Relaxed structures from a DFT study of Ta on Si's site at the Si core of the Frank partial of vacancy type in SiC (P63mc)

They can include metastable forms and reference structures, such as a clean host or a free molecule. Learned potentials proposed many of the starting structures, and made any amorphous part.

The defect in the dipole's cell (C360Si359Ta, charge +1), relaxed in r2SCAN:
720
Lattice="15.9459 -19.0004 0.0069 16.0182 19.0004 0.1043 0 0 12.3107" pbc="T T T"
C 15.935 -9.075 0.032
Si 19.472 -8.434 0.047
C 14.195 -6.491 0.05
C 21.252 -8.993 0.052
Si 24.797 -8.04 0.065
C 19.48 -6.545 0.068
Si 15.98 -5.931 0.066
Si 21.232 -5.867 0.07
C 16.031 -4.059 0.1
C 21.248 -3.998 0.087
C 10.71 -3.709 0.066
Si 17.792 -3.437 0.103
Si 12.549 -3.337 0.1
C 17.873 -1.563 0.138
Si 21.333 -0.912 0.12
C 8.988 2.864 0.118
C 19.471 3.428 0.137
Si 21.221 4.009 0.121
Si 16.023 4.059 0.144
C 10.687 5.605 0.114
Si 7.117 5.747 0.066
C 16.006 5.932 0.118
C 21.266 5.863 0.097
Si 12.455 6.375 0.116
Si 17.764 6.576 0.109
C 7.126 7.656 0.065
C 12.466 8.254 0.096
C 17.766 8.467 0.089
Si 10.658 8.68 0.086
Si 15.99 9.079 0.089
C 10.662 10.565 0.067
C 12.692 -1.511 0.181
Si 10.98 -0.87 0.231
Si 16.129 -0.934 0.151
C 16.118 0.931 0.178
C 21.21 0.914 0.224
Si 14.382 1.551 0.199
Si 19.493 1.559 0.18
C 14.288 3.411 0.156
Si 10.731 3.745 0.151
C 11.043 0.918 0.289
Si 9.223 1.024 0.396
Si 6.358 0.231 1.224
C 4.496 -0.356 1.349
C 25.302 0.418 1.309
C 8 -3.318 1.407
C 2.631 -2.901 1.449
Si 4.461 -2.305 1.421
Si 0.799 0.324 1.433
C 16.786 -16.753 1.475
C 18.618 -14.199 1.522
C 13.23 -14.043 1.507
Si 15.032 -13.489 1.518
Si 20.407 -13.517 1.549
C 15.039 -11.572 1.545
C 9.727 -11.11 1.522
Si 13.282 -10.828 1.539
C 7.944 -8.389 1.504
Si 11.512 -8.15 1.541
C 6.166 -5.674 1.479
Si 7.971 -5.224 1.464
Si 24.231 -1.151 1.472
Si 27.236 0.533 1.507
C 6.35 2.286 1.48
Si 2.668 2.879 1.473
C 20.401 -11.586 1.574
Si 18.607 -10.995 1.563
C 18.598 -9.094 1.581
C 13.264 -8.936 1.557
C 23.923 -8.743 1.602
Si 16.829 -8.457 1.577
Si 22.117 -8.304 1.595
C 16.845 -6.567 1.602
C 22.118 -6.43 1.608
C 11.519 -6.268 1.557
Si 18.609 -5.935 1.61
Si 13.339 -5.834 1.591
Si 23.862 -5.707 1.602
C 18.649 -4.06 1.637
C 13.398 -3.984 1.635
C 23.841 -3.873 1.599
Si 15.181 -3.418 1.644
Si 20.396 -3.4 1.633
Si 9.818 -3.012 1.608
Si 25.515 -2.996 1.586
C 29.116 -2.935 1.576
C 30.901 -0.307 1.55
C 27.367 2.51 1.574
Si 29.196 3.026 1.584
Si 8.038 3.308 1.631
Si 23.846 3.777 1.574
C 8.028 5.219 1.618
C 23.925 5.628 1.599
Si 25.744 5.991 1.606
Si 9.775 6.097 1.645
Si 20.408 6.515 1.638
C 9.795 7.983 1.628
Si 7.981 8.375 1.606
C 15.122 8.424 1.633
C 20.415 8.394 1.622
Si 23.992 8.722 1.613
Si 13.328 8.94 1.63
Si 18.653 9.081 1.624
C 13.319 10.841 1.61
C 18.642 10.978 1.607
Si 11.512 11.295 1.603
Si 22.202 11.416 1.604
Si 16.859 11.634 1.606
C 11.498 13.214 1.592
C 16.843 13.556 1.587
Si 13.223 14.084 1.586
Si 18.642 14.174 1.58
Si 14.981 16.753 1.563
C 15.278 -1.553 1.689
C 20.497 -1.538 1.669
Si 13.549 -0.915 1.718
Si 18.726 -0.932 1.681
C 13.566 0.926 1.749
C 18.68 0.932 1.725
Si 22.082 1.523 1.747
Si 16.943 1.565 1.717
C 11.676 3.321 1.702
C 16.886 3.441 1.686
C 22.057 3.376 1.655
Si 13.405 3.991 1.692
Si 18.627 4.064 1.676
C 13.369 5.842 1.66
C 18.635 5.937 1.651
Si 15.122 6.538 1.654
C 9.95 -1.18 1.8
Si 11.826 1.507 1.803
C 8.765 -0.07 2.044
C 7.284 -0.56 2.611
Si 7.182 -2.51 2.901
Si 3.572 0.306 2.921
C 14.046 -16.693 3.015
Si 15.881 -16.097 3.021
Si 8.846 -7.85 3.042
C 8.833 -5.951 3.02
Si 5.315 -4.947 3.01
C 5.348 -3.003 2.97
C 1.724 -0.324 2.961
Ta 24.424 1.051 2.984
C 3.589 2.238 3.003
Si 5.406 2.909 3.028
C 15.914 -14.173 3.051
Si 17.715 -13.555 3.065
Si 12.376 -13.311 3.05
C 17.716 -11.636 3.094
C 12.375 -11.397 3.073
Si 15.941 -10.97 3.088
Si 21.264 -10.884 3.121
Si 10.633 -10.575 3.063
C 15.935 -9.074 3.109
C 21.252 -8.993 3.129
C 10.598 -8.684 3.072
Si 14.177 -8.369 3.102
Si 19.474 -8.431 3.125
Si 24.797 -8.04 3.141
C 14.196 -6.49 3.127
C 19.485 -6.538 3.146
C 24.799 -6.162 3.139
Si 15.981 -5.93 3.143
Si 21.24 -5.857 3.149
Si 10.661 -5.573 3.095
Si 26.526 -5.276 3.136
C 10.71 -3.709 3.143
Si 23.006 -3.297 3.141
C 26.498 -3.332 3.13
Si 28.175 -2.338 3.113
C 23.221 -1.306 3.126
C 28.079 -0.274 3.072
Si 29.984 0.356 3.09
C 24.651 3.069 3.123
Si 26.547 3.291 3.127
C 5.383 4.873 3.08
C 26.587 5.217 3.145
Si 7.117 5.747 3.144
Si 23.07 6.326 3.146
C 7.126 7.656 3.142
C 10.661 10.566 3.144
C 21.304 10.847 3.145
C 15.974 10.982 3.148
Si 14.176 11.551 3.145
Si 19.539 11.588 3.143
C 14.15 13.493 3.128
C 19.53 13.507 3.123
Si 15.933 14.187 3.123
C 15.908 16.117 3.104
Si 17.734 16.751 3.09
C 16.032 -4.059 3.177
C 21.267 -3.975 3.167
Si 17.794 -3.436 3.181
Si 12.549 -3.337 3.178
C 17.875 -1.562 3.216
Si 16.13 -0.934 3.23
Si 21.351 -0.894 3.207
C 8.988 2.864 3.196
C 14.289 3.411 3.235
C 19.478 3.43 3.22
Si 10.731 3.746 3.229
Si 21.232 3.997 3.205
Si 16.025 4.059 3.223
C 10.687 5.605 3.192
C 16.007 5.932 3.196
C 21.27 5.853 3.18
Si 12.455 6.375 3.194
Si 17.765 6.575 3.188
C 23.075 8.199 3.15
C 12.466 8.255 3.173
C 17.766 8.466 3.167
Si 10.658 8.681 3.164
Si 21.32 8.958 3.157
Si 15.99 9.079 3.167
C 12.691 -1.512 3.258
Si 10.98 -0.87 3.309
C 16.122 0.931 3.26
C 21.255 0.933 3.312
Si 14.384 1.551 3.278
Si 19.514 1.567 3.268
C 11.042 0.918 3.367
Si 9.222 1.024 3.473
Si 6.358 0.231 4.301
C 4.495 -0.356 4.426
Si 7.971 -5.224 4.541
C 8 -3.318 4.485
C 2.631 -2.901 4.527
Si 4.461 -2.305 4.499
Si 0.801 0.325 4.511
C 16.787 -16.752 4.553
C 18.618 -14.199 4.6
C 13.232 -14.043 4.585
Si 15.033 -13.488 4.595
Si 20.407 -13.517 4.626
C 15.039 -11.572 4.622
C 9.728 -11.107 4.599
Si 18.608 -10.995 4.639
Si 13.282 -10.828 4.616
C 13.264 -8.936 4.632
C 7.945 -8.389 4.581
Si 11.512 -8.15 4.617
C 11.519 -6.268 4.634
C 6.166 -5.674 4.556
C 30.906 -0.307 4.631
Si 27.274 0.509 4.633
C 6.35 2.286 4.558
Si 2.669 2.879 4.55
Si 14.983 16.753 4.642
C 20.401 -11.586 4.652
C 18.599 -9.093 4.657
C 23.924 -8.743 4.678
Si 16.829 -8.456 4.654
Si 22.117 -8.304 4.672
C 16.846 -6.566 4.679
C 22.118 -6.431 4.685
Si 18.61 -5.935 4.688
Si 13.339 -5.834 4.668
Si 23.863 -5.71 4.677
C 18.651 -4.059 4.713
C 13.398 -3.984 4.712
C 23.844 -3.877 4.678
Si 15.181 -3.418 4.721
Si 20.399 -3.398 4.714
Si 9.818 -3.012 4.686
Si 25.518 -3.006 4.68
C 29.118 -2.936 4.655
C 20.504 -1.534 4.745
Si 24.26 -1.146 4.725
C 25.393 0.343 4.663
C 27.374 2.505 4.662
Si 29.199 3.026 4.666
Si 8.037 3.308 4.709
Si 23.859 3.801 4.683
C 8.028 5.219 4.695
C 23.927 5.642 4.682
C 13.369 5.842 4.737
C 18.637 5.935 4.73
Si 25.748 5.996 4.689
Si 9.775 6.097 4.722
Si 15.121 6.538 4.732
Si 20.41 6.513 4.718
C 9.795 7.983 4.705
Si 7.981 8.375 4.683
C 15.121 8.424 4.71
C 20.416 8.393 4.699
Si 23.992 8.723 4.69
Si 13.328 8.941 4.708
Si 18.653 9.08 4.702
C 13.319 10.842 4.687
C 18.642 10.978 4.685
Si 11.511 11.296 4.681
Si 22.202 11.417 4.681
Si 16.859 11.634 4.683
C 11.498 13.216 4.67
C 16.843 13.556 4.665
Si 13.224 14.084 4.665
Si 18.642 14.174 4.657
C 15.277 -1.554 4.766
Si 13.548 -0.916 4.795
Si 18.732 -0.933 4.756
C 13.566 0.926 4.827
C 18.698 0.932 4.807
Si 16.954 1.565 4.797
C 11.677 3.321 4.779
C 16.891 3.44 4.765
C 22.078 3.367 4.754
Si 13.406 3.991 4.769
Si 18.632 4.062 4.758
C 9.95 -1.18 4.877
Si 11.826 1.507 4.88
Si 22.154 1.526 4.881
C 8.764 -0.07 5.122
C 7.283 -0.56 5.688
C 5.348 -3.003 6.048
Si 7.182 -2.51 5.979
C 1.725 -0.324 6.04
Si 3.572 0.306 5.999
Si 24.553 1.251 6.026
C 14.049 -16.693 6.096
Si 15.882 -16.096 6.099
C 15.914 -14.172 6.129
Si 17.715 -13.554 6.142
Si 12.382 -13.302 6.129
Si 10.635 -10.572 6.141
C 10.599 -8.681 6.15
Si 8.846 -7.849 6.12
C 8.833 -5.951 6.098
Si 5.315 -4.946 6.087
C 3.589 2.238 6.081
Si 5.406 2.909 6.106
C 17.717 -11.635 6.171
C 12.38 -11.39 6.151
Si 15.942 -10.97 6.166
Si 21.264 -10.884 6.199
C 15.935 -9.074 6.186
C 21.252 -8.994 6.206
Si 14.177 -8.369 6.178
Si 19.472 -8.434 6.203
Si 24.798 -8.04 6.218
C 14.196 -6.491 6.204
C 19.481 -6.545 6.224
C 24.8 -6.164 6.215
Si 15.981 -5.931 6.221
Si 21.234 -5.867 6.228
Si 10.661 -5.573 6.173
Si 26.528 -5.275 6.219
C 21.253 -3.997 6.245
C 10.71 -3.709 6.221
Si 22.988 -3.325 6.229
C 26.506 -3.34 6.216
Si 28.18 -2.34 6.197
C 23.153 -1.426 6.222
C 28.114 -0.277 6.17
Si 29.992 0.354 6.18
C 24.689 3.078 6.198
Si 26.551 3.32 6.21
C 5.383 4.873 6.158
C 26.596 5.237 6.223
Si 7.117 5.747 6.221
Si 23.069 6.335 6.227
C 7.126 7.656 6.22
C 23.075 8.206 6.228
C 17.766 8.466 6.244
Si 10.658 8.681 6.242
Si 21.319 8.96 6.234
Si 15.99 9.08 6.245
C 10.662 10.565 6.222
C 21.304 10.849 6.222
C 15.975 10.982 6.226
Si 14.176 11.551 6.223
Si 19.539 11.589 6.22
C 14.15 13.493 6.206
C 19.53 13.508 6.2
Si 15.933 14.187 6.201
C 15.908 16.117 6.183
Si 17.734 16.751 6.169
C 16.032 -4.06 6.254
Si 17.794 -3.437 6.258
Si 12.548 -3.337 6.255
C 17.876 -1.563 6.29
C 12.69 -1.512 6.335
Si 16.131 -0.935 6.305
Si 21.36 -0.911 6.297
C 16.123 0.93 6.334
C 8.987 2.864 6.273
C 14.29 3.41 6.312
C 19.488 3.426 6.299
Si 10.731 3.746 6.306
Si 21.238 3.999 6.295
Si 16.026 4.059 6.3
C 10.686 5.605 6.269
C 16.007 5.932 6.273
C 21.272 5.855 6.259
Si 12.454 6.375 6.271
Si 17.765 6.575 6.266
C 12.466 8.254 6.251
Si 10.979 -0.87 6.386
C 11.041 0.918 6.444
C 21.305 0.921 6.411
Si 14.385 1.551 6.354
Si 19.546 1.558 6.35
Si 9.222 1.023 6.551
Si 6.358 0.231 7.379
C 4.496 -0.356 7.504
C 16.787 -16.753 7.632
C 6.166 -5.673 7.634
Si 7.971 -5.223 7.619
C 8 -3.318 7.562
C 2.631 -2.901 7.605
Si 4.461 -2.305 7.577
Si 0.802 0.324 7.592
C 25.283 0.451 7.597
C 6.35 2.286 7.636
Si 2.669 2.879 7.628
C 18.618 -14.199 7.677
C 13.233 -14.04 7.663
Si 15.033 -13.488 7.672
Si 20.407 -13.517 7.704
C 15.041 -11.571 7.699
C 20.401 -11.586 7.729
C 9.729 -11.101 7.677
Si 18.607 -10.996 7.717
Si 13.285 -10.824 7.694
C 18.598 -9.095 7.735
C 13.264 -8.933 7.71
Si 16.828 -8.458 7.732
C 7.945 -8.386 7.659
Si 11.513 -8.149 7.695
C 11.519 -6.268 7.712
Si 13.338 -5.834 7.745
C 29.119 -2.938 7.737
Si 24.234 -1.109 7.733
C 30.91 -0.308 7.715
Si 27.214 0.525 7.68
C 27.37 2.516 7.736
Si 29.195 3.026 7.743
C 11.499 13.212 7.75
C 16.843 13.556 7.743
Si 13.223 14.083 7.744
Si 18.642 14.174 7.735
Si 14.983 16.753 7.722
C 23.925 -8.745 7.756
Si 22.118 -8.307 7.75
C 16.844 -6.568 7.757
C 22.118 -6.436 7.763
Si 18.608 -5.937 7.766
Si 23.867 -5.716 7.759
C 18.646 -4.063 7.791
C 13.398 -3.985 7.789
C 23.848 -3.894 7.759
Si 15.181 -3.419 7.798
Si 20.393 -3.404 7.791
Si 9.818 -3.012 7.763
Si 25.503 -2.983 7.755
C 15.276 -1.555 7.841
C 20.489 -1.541 7.823
Si 18.727 -0.936 7.834
Si 8.038 3.308 7.787
C 16.89 3.44 7.841
C 22.086 3.364 7.836
Si 23.87 3.806 7.754
Si 13.405 3.99 7.845
Si 18.632 4.06 7.834
C 8.028 5.219 7.773
C 23.93 5.647 7.753
C 13.368 5.842 7.814
C 18.636 5.935 7.807
Si 25.751 6.004 7.766
Si 9.775 6.097 7.8
Si 15.121 6.538 7.808
Si 20.409 6.515 7.795
C 9.796 7.982 7.783
Si 7.981 8.374 7.761
C 15.122 8.424 7.787
C 20.415 8.395 7.776
Si 23.993 8.726 7.768
Si 13.328 8.94 7.786
Si 18.653 9.081 7.779
C 13.32 10.841 7.765
C 18.642 10.978 7.762
Si 11.512 11.294 7.76
Si 22.202 11.418 7.759
Si 16.859 11.634 7.761
Si 13.548 -0.916 7.871
C 13.564 0.926 7.901
C 18.699 0.929 7.877
Si 16.955 1.564 7.868
C 11.676 3.321 7.856
C 9.95 -1.18 7.955
Si 11.825 1.507 7.957
Si 22.167 1.522 8.008
C 8.765 -0.07 8.199
C 7.284 -0.56 8.766
Si 24.473 1.282 9.044
C 5.348 -3.003 9.126
Si 7.183 -2.51 9.057
C 1.726 -0.325 9.119
Si 3.572 0.306 9.078
C 14.044 -16.694 9.172
Si 15.879 -16.097 9.176
C 15.914 -14.173 9.207
Si 17.714 -13.555 9.22
Si 12.382 -13.298 9.206
C 17.717 -11.636 9.249
C 12.382 -11.387 9.229
Si 15.942 -10.97 9.244
Si 10.636 -10.57 9.219
C 10.599 -8.68 9.228
Si 8.846 -7.849 9.198
C 8.833 -5.95 9.176
Si 5.315 -4.946 9.165
C 28.07 -0.274 9.231
Si 29.973 0.355 9.249
C 3.589 2.238 9.159
Si 5.406 2.909 9.184
C 5.383 4.873 9.236
Si 17.735 16.75 9.247
Si 21.264 -10.885 9.277
C 15.935 -9.075 9.264
C 21.252 -8.995 9.284
Si 14.177 -8.368 9.257
Si 19.472 -8.435 9.281
Si 24.799 -8.044 9.297
C 14.195 -6.49 9.282
C 19.48 -6.546 9.301
C 24.802 -6.171 9.296
Si 15.98 -5.931 9.298
Si 21.234 -5.868 9.304
Si 10.661 -5.573 9.251
Si 26.525 -5.274 9.294
C 16.029 -4.06 9.332
C 21.252 -3.999 9.321
C 10.71 -3.709 9.299
Si 17.79 -3.438 9.334
Si 12.549 -3.337 9.333
Si 22.988 -3.321 9.294
C 26.498 -3.34 9.29
Si 28.167 -2.338 9.27
C 23.149 -1.422 9.275
C 24.693 3.098 9.269
Si 26.543 3.326 9.282
C 26.599 5.245 9.299
C 10.687 5.605 9.347
Si 7.117 5.747 9.299
C 16.006 5.932 9.35
C 21.27 5.857 9.334
Si 23.069 6.334 9.301
Si 12.455 6.374 9.349
Si 17.764 6.576 9.342
C 7.126 7.656 9.298
C 23.075 8.206 9.305
C 12.467 8.253 9.328
C 17.766 8.467 9.321
Si 10.659 8.679 9.319
Si 21.319 8.961 9.311
Si 15.989 9.079 9.322
C 10.663 10.562 9.3
C 21.304 10.849 9.3
C 15.975 10.982 9.304
Si 14.176 11.55 9.3
Si 19.538 11.589 9.298
C 14.151 13.492 9.284
C 19.53 13.508 9.278
Si 15.933 14.186 9.279
C 15.909 16.116 9.261
C 17.868 -1.565 9.366
C 12.692 -1.512 9.413
Si 16.127 -0.935 9.381
Si 21.35 -0.913 9.368
C 16.118 0.93 9.405
Si 14.382 1.551 9.428
Si 19.524 1.556 9.428
C 8.988 2.864 9.351
C 14.288 3.41 9.388
C 19.483 3.426 9.376
Si 10.731 3.745 9.384
Si 21.236 3.999 9.367
Si 16.023 4.059 9.375
Si 10.98 -0.871 9.464
C 11.042 0.918 9.522
C 21.26 0.917 9.494
Si 9.222 1.023 9.628
Si 6.358 0.231 10.457
C 8 -3.318 10.64
C 4.496 -0.356 10.582
C 25.245 0.463 10.622
C 16.785 -16.753 10.709
C 13.231 -14.041 10.74
C 7.944 -8.388 10.737
C 6.166 -5.674 10.712
Si 7.971 -5.224 10.697
C 2.632 -2.901 10.683
Si 4.461 -2.305 10.654
Si 0.798 0.324 10.667
Si 27.183 0.531 10.742
C 6.35 2.286 10.713
Si 2.668 2.879 10.706
C 18.618 -14.199 10.755
Si 15.032 -13.489 10.75
Si 20.407 -13.517 10.782
C 15.04 -11.571 10.777
C 20.401 -11.587 10.807
C 9.729 -11.102 10.755
Si 18.607 -10.996 10.795
Si 13.285 -10.824 10.772
C 18.597 -9.096 10.813
C 13.264 -8.933 10.789
C 23.924 -8.745 10.835
Si 16.828 -8.458 10.81
Si 22.117 -8.306 10.828
Si 11.513 -8.149 10.774
C 16.843 -6.568 10.834
C 22.118 -6.436 10.841
C 11.519 -6.268 10.79
Si 18.607 -5.938 10.843
Si 13.338 -5.834 10.824
Si 23.866 -5.715 10.833
C 23.846 -3.893 10.831
Si 9.818 -3.012 10.841
Si 25.499 -2.98 10.828
C 29.116 -2.936 10.81
Si 24.225 -1.106 10.775
C 30.901 -0.308 10.785
C 27.363 2.516 10.811
Si 29.189 3.025 10.819
Si 23.866 3.806 10.82
C 23.928 5.648 10.83
Si 25.75 6.003 10.842
Si 7.981 8.374 10.839
Si 23.993 8.724 10.846
C 13.32 10.84 10.843
C 18.641 10.979 10.84
Si 11.512 11.294 10.836
Si 22.202 11.417 10.837
Si 16.859 11.634 10.839
C 11.499 13.211 10.825
C 16.844 13.556 10.821
Si 13.222 14.084 10.82
Si 18.642 14.174 10.813
Si 14.98 16.752 10.797
C 18.643 -4.064 10.868
C 13.398 -3.984 10.868
Si 15.181 -3.419 10.877
Si 20.388 -3.407 10.864
C 15.277 -1.554 10.921
C 20.478 -1.547 10.895
Si 13.548 -0.916 10.95
Si 18.718 -0.935 10.908
C 18.67 0.928 10.949
Si 16.939 1.565 10.943
Si 8.038 3.307 10.864
C 11.676 3.321 10.934
C 16.884 3.441 10.916
C 22.078 3.368 10.907
Si 13.405 3.99 10.923
Si 18.625 4.063 10.907
C 8.028 5.219 10.851
C 13.369 5.842 10.892
C 18.634 5.937 10.883
Si 9.775 6.096 10.878
Si 15.121 6.538 10.886
Si 20.406 6.518 10.869
C 9.796 7.982 10.861
C 15.122 8.424 10.865
C 20.414 8.397 10.853
Si 13.328 8.94 10.863
Si 18.652 9.082 10.856
C 9.951 -1.18 11.033
C 13.566 0.926 10.98
Si 11.826 1.507 11.035
Si 22.132 1.522 11.065
C 8.765 -0.07 11.277
C 7.284 -0.56 11.844
Si 7.183 -2.51 12.135
Si 24.424 1.28 12.083
C 14.043 -16.694 12.248
Si 5.315 -4.946 12.243
C 5.348 -3.003 12.204
C 1.724 -0.325 12.194
Si 3.572 0.306 12.154
C 3.588 2.238 12.236
Si 15.879 -16.097 12.253
C 15.913 -14.173 12.285
Si 17.714 -13.555 12.298
Si 12.379 -13.301 12.282
C 17.716 -11.636 12.328
C 12.38 -11.389 12.306
Si 15.941 -10.97 12.322
Si 10.635 -10.573 12.297
C 10.599 -8.682 12.307
Si 14.177 -8.369 12.335
Si 8.846 -7.85 12.276
C 8.833 -5.951 12.254
Si 10.661 -5.573 12.329
Si 28.169 -2.34 12.344
C 23.131 -1.423 12.325
C 28.07 -0.275 12.296
Si 29.976 0.355 12.32
Si 5.406 2.909 12.261
C 24.688 3.088 12.338
C 5.383 4.873 12.314
C 15.908 16.116 12.337
Si 17.734 16.75 12.324
Si 21.264 -10.884 12.355
C 24.799 -6.163 12.376
Si 26.526 -5.276 12.368
Si 22.98 -3.323 12.358
C 26.501 -3.344 12.36
Si 26.536 3.32 12.352
C 26.597 5.238 12.377
Si 23.068 6.329 12.378
C 23.075 8.202 12.384
Si 21.319 8.959 12.389
C 21.304 10.848 12.378
C 15.974 10.982 12.381
Si 14.176 11.55 12.378
Si 19.539 11.588 12.376
C 14.15 13.493 12.361
C 19.53 13.508 12.356
Si 15.933 14.187 12.356
